Relaxed structures from a DFT study of the reaction BH3* + F* → BH2* + HF* on Ir(211) precovered with 12.8 F per nm²

They can include metastable forms and reference structures, such as a clean host or a free molecule. Learned potentials proposed many of the starting structures, and made any amorphous part.

A slab (F14Ir72), relaxed in rev-vdW-DF2 with the first 36 atoms held:
86
Lattice="10.5678 0 0 -2.1136 10.3543 0 0 0 25" pbc="T T F"
Ir 9.511 0.863 6
Ir 7.397 2.589 6
Ir 5.284 4.314 6
Ir 3.17 6.04 6
Ir 1.057 7.766 6
Ir -1.057 9.492 6
Ir 3.523 0 6.788
Ir 1.409 1.726 6.788
Ir -0.705 3.451 6.788
Ir 7.75 5.177 6.788
Ir 5.636 6.903 6.788
Ir 3.523 8.629 6.788
Ir 5.988 0.863 7.575
Ir 3.875 2.589 7.575
Ir 1.761 4.314 7.575
Ir -0.352 6.04 7.575
Ir 8.102 7.766 7.575
Ir 5.988 9.492 7.575
Ir 0 0 8.363
Ir 8.454 1.726 8.363
Ir 6.341 3.451 8.363
Ir 4.227 5.177 8.363
Ir 2.114 6.903 8.363
Ir 0 8.629 8.363
Ir 2.466 0.863 9.151
Ir 0.352 2.589 9.151
Ir 8.806 4.314 9.151
Ir 6.693 6.04 9.151
Ir 4.579 7.766 9.151
Ir 2.466 9.492 9.151
Ir 7.045 0 9.938
Ir 4.932 1.726 9.938
Ir 2.818 3.451 9.938
Ir 0.705 5.177 9.938
Ir -1.409 6.903 9.938
Ir 7.045 8.629 9.938
Ir 9.49 0.836 10.73
Ir 7.386 2.566 10.731
Ir 5.28 4.289 10.705
Ir 3.144 6.032 10.701
Ir 1.035 7.742 10.738
Ir -1.077 9.47 10.726
Ir 5.612 6.878 11.438
Ir 1.4 1.71 11.507
Ir 9.855 3.439 11.503
Ir 7.753 5.148 11.485
Ir 3.492 8.625 11.477
Ir 1.392 10.35 11.501
Ir 5.978 0.866 12.288
Ir 3.872 2.606 12.342
Ir 1.765 4.311 12.309
Ir 8.118 7.761 12.281
Ir 6.004 9.497 12.33
Ir -0.352 6.054 12.372
Ir 2.162 6.934 13.048
Ir 0.038 0.043 13.06
Ir 8.497 1.775 13.063
Ir 6.367 3.5 13.053
Ir 4.22 5.176 13.057
Ir 0.042 8.686 13.055
Ir 6.629 6.06 13.736
Ir 2.5 0.888 13.797
Ir 0.367 2.616 13.793
Ir 8.815 4.338 13.805
Ir 4.604 7.742 13.753
Ir 2.499 9.501 13.797
Ir 4.918 1.638 14.599
Ir 2.818 3.509 14.589
Ir 0.7 5.086 14.612
Ir 8.957 6.808 14.61
Ir 6.88 8.481 14.59
Ir 4.87 10.175 14.585
F 8.246 1.362 15.117
F 6.117 3.276 15.136
F 2.016 6.636 15.141
F -0.294 8.352 15.084
F 8.161 10.033 15.102
F 2.159 0.518 15.647
F 0.073 2.203 15.643
F 2.133 9.075 15.641
F 8.477 3.908 15.651
F 3.847 2.629 16.149
F -0.435 5.931 16.134
F 5.937 0.656 16.185
F 1.79 4.248 16.231
F 7.773 7.585 16.243
